compound	case	functional	remark	result
amorphous InGaZnO₄ with a low mass density of 5.24 g cm⁻³	Ga atom (bonded to 3 O and 1 H; to 4 O without the defect; 1.84 Å from the defect) at an O vacancy holding one H (charge +1; as H on metal; the missing O was bonded to 2 Ga and 1 Zn; nearest metals Ga at 1.7 Å, Ga at 1.8 Å, Zn at 3.4 Å, Ga at 3.9 Å and In at 3.9 Å)	r²SCAN	such values missed their lab check; a learned potential made the glass	⁷¹Ga QCC (C_Q) 33.3 MHz; η (EFG) 0.30
non-crystalline In–Ga–Zn oxide with [In]:[Ga]:[Zn] = 1:3:2	Ga atom (bonded to 4 O; 3.63 Å from the defect) at interstitial H (charge -1; as a hydroxyl; nearest metals Ga at 2.4 Å, Zn at 2.6 Å, In at 3.0 Å, Ga at 3.1 Å and Zn at 3.3 Å)	r²SCAN	such values missed their lab check; a learned potential made the glass; metals trap two of the electrons, and in HSE06 such forms are almost never as stable as charge +1; includes a lasting rearrangement of the glass	⁷¹Ga QCC (C_Q) -19.0 MHz; η (EFG) 0.84
Ga₂O₃ in the amorphous state	Ga atom (bonded to 4 O; 3.98 Å from the defect) at interstitial H (charge -1; as H on metal; nearest metals Ga at 1.6 Å, Ga at 2.1 Å, Ga at 2.8 Å, Ga at 2.8 Å and Ga at 3.5 Å)	HSE06 on r2SCAN geometries	such values missed their lab check; a learned potential made the glass; usually not the lowest form at this charge	⁷¹Ga QCC (C_Q) 11.7 MHz
amorphous indium-gallium oxide (1:1 In:Ga)	Ga atom (neighbours O at 1.82, 1.85 and 1.86 Å; H at 1.60 Å; nearest metal Ga at 3.05 Å; 1.6 Å from the defect) at interstitial H (charge -1; as H on metal; nearest metals Ga at 1.6 Å, In at 1.9 Å, Ga at 2.7 Å, In at 2.9 Å and Ga at 3.0 Å)	HSE06 on r2SCAN geometries	such values missed their lab check; a learned potential made the glass; usually not the lowest form at this charge	⁷¹Ga QCC (C_Q) 17.1 MHz; η (EFG) 0.19
non-crystalline In–Ga–Zn oxide with [In]:[Ga]:[Zn] = 3:1:2	Ga atom (bonded to 4 O at 1.80 to 1.88 Å), defect-free, melt-quenched sample 3	LAK on r2SCAN geometries	such values missed their lab check; a learned potential made the glass	⁷¹Ga QCC (C_Q) 10.6 MHz